The (001) face of Mo5GeB2 (I4/mcm, No. 140) was studied in r²SCAN (remark: on the Mo side of (001), next to Mo), where its dissociation barrier of adsorbed NH3 (r2SCAN) equals 0.81 eV, its final-state energy for NH3 dissociation onto adjacent sites (r2SCAN) equals -1.96 eV and its r2SCAN saddle-point energy for NH3 dissociation equals -0.328 eV.